Simulation summary

4H-CSi (P63mc), (O_i + Sc_Si) complex, most stable geometry for each charge state / HSE06 (remark: the spin is unsure; not checked against measurements) / lowest principal value of the elastic dipole (positive if it expands the crystal) (charge +1, Fermi level at the valence band top): 6.8 eV / middle principal value of the elastic dipole (positive if it expands the crystal) (charge +1, Fermi level at the valence band top): 27.3 eV / highest principal value of the elastic dipole (positive if it expands the crystal) (charge +1, Fermi level at the valence band top): 43.1 eV